## rhombohedral AlN2Sc (R-3m), Zr at the Sc position (ZrSc), +2% (0001) biaxial strain ({111} of the parent cubic lattice), 1 out of 8 replaced
LDA results
substitution energy: 0.24 eV

## Ge3Si (P63mc), B substituting for Ge (next to 1 Ge and 3 Si), under -1.6% of biaxial strain in the (0001) plane, 1 in 24
PET-OMat-S (machine-learned potential) results
substitution energy: 0.53 eV

## hexagonal LaPt2Zn (P6_3/mmc), Al at the Zn position (AlZn) (site 1 of 3), 1 out of 6
PBEsol results
substitution energy: -0.71 eV

## InGaPAs (R3m), S substituting for P, 1 in 7
LDA results
remark: doubtful
substitution energy: -0.10 eV

## triclinic SiO2 (silicon(IV) oxide) (P1), P at the O position (PO) (site 1 of 8), 1 out of 16
LDA results
remark: doubtful: it includes the strain energy of another functional's geometry
substitution energy: 5.95 eV

## monoclinic Cu7InO4 (C2/m), N at the O position (NO) (3-fold site), 1 out of 8
LDA results
remark: doubtful: it includes the strain energy of another functional's geometry
substitution energy: 2.63 eV

## trigonal HfS4Zr (P-3m1), Cl at the S position (ClS) (next to 3 Zr), 1 out of 16
rev-vdW-DF2 results
substitution energy: -0.32 eV

## cubic boron nitride, Si at the N position (SiN), 1 out of 27
r²SCAN+D4 results
remark: doubtful: it includes the strain energy of another functional's geometry
substitution energy: 12.26 eV